{"formula": "tetragonal hafnium oxide", "case": "Cr_{Hf} center", "xc": "r2SCAN with HSE06 band edges", "remark": "less sure for a partly filled d or f shell; the host's gap may be too narrow; this method missed its lab check", "transition level above valence band (0/-1) [eV]": 2.48, "transition level below conduction band (0/-1) [eV]": 3.88, "transition level above valence band (-1/-2) [eV]": 4.46, "transition level below conduction band (-1/-2) [eV]": 1.90}
{"formula": "2H-AlN", "case": "Bi on Al's site", "xc": "HSE", "remark": "spin-orbit coupling matters here, and is left out; a charge may not be stable; the host's gap may be too narrow", "transition level above valence band (0/-1) [eV]": 4.80, "transition level below conduction band (0/-1) [eV]": 0.80, "transition level above valence band (-1/-2) [eV]": 4.93, "transition level below conduction band (-1/-2) [eV]": 0.67}
{"formula": "rock salt magnesium oxide", "case": "Ge_{Mg} center, lowest-energy configuration for each charge state", "xc": "DD-r2SCAN", "remark": "not checked against measurements", "transition level above valence band (+2/0) [eV]": 5.55, "pressure coefficient of the transition level's height above the valence band (+2/0) [meV/GPa]": 28, "pressure coefficient of the transition level's depth below the conduction band (+2/0) [meV/GPa]": 37}
{"formula": "tantalum(V) nitride", "sg": "Cmcm, orthorhombic", "case": "As_{Ta} center, 8f site, 6-fold N coordination, ⟨d⟩ = 2.09 Å", "xc": "DD-RSH-CAM", "transition level above valence band (+4/+3) [eV]": 0.72, "transition level below conduction band (+4/+3) [eV]": 1.58}
{"formula": "monoclinic ZrO2", "sg": "P21/c", "case": "Ge on Zr's site next to interstitial O, in its lowest form at each charge", "xc": "DD-r2SCAN", "remark": "not checked against measurements", "transition level above valence band (+1/0) [eV]": 1.60, "pressure coefficient of the transition level's height above the valence band (+1/0) [meV/GPa]": 51, "pressure coefficient of the transition level's depth below the conduction band (+1/0) [meV/GPa]": -49}
{"formula": "h-BN", "sg": "P63/mmc", "case": "Si on B's site", "xc": "G0W0@r2SCAN + r2SCAN+rVV10 relaxation energies", "remark": "a charge may not be stable; the host's gap may be too narrow; not converged with the cell's size; not checked against measurements", "transition level above valence band (+1/0) [eV]": 4.06, "transition level above valence band (0/-1) [eV]": 3.91, "experiment": "BN (hexagonal, P63/mmc): defect level below the conduction band = 1.2 eV (film, for Si, donor, measured above 700 K, temperature-dependent resistivity)"}
{"formula": "3C-SiC", "sg": "F-43m", "case": "interstitial As", "xc": "DD-RSH-CAM", "remark": "a lower state may be missing; a less sure level; an unsure finite-size correction; the guest may have taken a host atom's site; this method missed its lab check", "transition level above valence band (+5/+2) [eV]": 0.93, "transition level below conduction band (+5/+2) [eV]": 1.52}
{"formula": "Cl adatom on free-standing monolayer GaS", "xc": "dielectric-dependent range-separated hybrid r2SCAN", "remark": "such values missed their lab check", "transition level above valence band (+1/0) [eV]": 1.86, "transition level below conduction band (+1/0) [eV]": 2.43, "transition level relative to the vacuum level (+1/0) [eV]": -5.47, "transition level above valence band (0/-1) [eV]": 2.54, "transition level below conduction band (0/-1) [eV]": 1.75, "transition level relative to the vacuum level (0/-1) [eV]": -4.80}
{"formula": "tetragonal germanium dioxide", "case": "(v_{O}–v_{O}) defect complex, lowest-energy configuration for each charge state", "xc": "HSE", "remark": "not checked against measurements", "transition level above valence band (+1/0) [eV]": 3.03, "pressure coefficient of the transition level's height above the valence band (+1/0) [meV/GPa]": -22, "pressure coefficient of the transition level's depth below the conduction band (+1/0) [meV/GPa]": 75}
{"formula": "ordered Hf₀.₅Zr₀.₅O₂", "sg": "Pc, monoclinic", "case": "N_{O} center, ordered alloy, ground-state structure in each charge state", "xc": "r²SCAN", "remark": "its two charges lie on unlike sites or axes; not checked against measurements", "transition level above valence band (+1/-1) [eV]": 1.04, "pressure coefficient of the transition level's height above the valence band (+1/-1) [meV/GPa]": -7, "pressure coefficient of the transition level's depth below the conduction band (+1/-1) [meV/GPa]": 20}
{"formula": "C on Se's site in free-standing monolayer 2H-WSe2", "xc": "r2SCAN+rVV10", "remark": "such values missed their lab check", "transition level above valence band (0/-1) [eV]": 1.10, "transition level below conduction band (0/-1) [eV]": 0.60, "transition level relative to the vacuum level (0/-1) [eV]": -4.25, "transition level above valence band (-1/-2) [eV]": 2.18, "transition level below conduction band (-1/-2) [eV]": -0.48, "transition level relative to the vacuum level (-1/-2) [eV]": -3.16}
{"formula": "α-gallium nitride", "case": "Ni_{Ga} center", "xc": "r2SCAN with HSE06 band edges", "remark": "less sure for a partly filled d or f shell; the host's gap may be too narrow; this method missed its lab check", "transition level above valence band (0/-1) [eV]": 2.12, "transition level below conduction band (0/-1) [eV]": 1.09}
{"formula": "rhombohedral lanthanum aluminate", "case": "(v_{La}–v_{O}) defect complex, lowest-energy configuration for each charge state", "xc": "DD-r2SCAN", "remark": "not checked against measurements", "transition level above valence band (0/-1) [eV]": 0.98}
{"formula": "zinc-blende GeSi", "sg": "F-43m", "case": "Ba on Ge's site", "xc": "G0W0@r2SCAN + r2SCAN relaxation energies", "remark": "a charge may not be stable; not converged with the cell's size; not checked against measurements", "transition level above valence band (-1/-2) [eV]": 0.97}
{"formula": "alpha-quartz silica", "case": "Se_{O} center", "xc": "G0W0@r2SCAN + r2SCAN relaxation energies", "remark": "the host's gap may be too narrow; the carriers probably lie mostly on the host's atoms; not converged with the cell's size; not checked against measurements", "transition level above valence band (+1/0) [eV]": 3.21}
{"formula": "molybdenite (molybdenum disulfide)", "sg": "P6₃/mmc, hexagonal", "case": "H_{S} center", "xc": "r2SCAN+rVV10 with HSE06 band edges", "remark": "this method missed its lab check", "transition level above valence band (+1/0) [eV]": 0.30, "transition level below conduction band (+1/0) [eV]": 1.18, "transition level above valence band (0/-1) [eV]": 0.84, "transition level below conduction band (0/-1) [eV]": 0.63}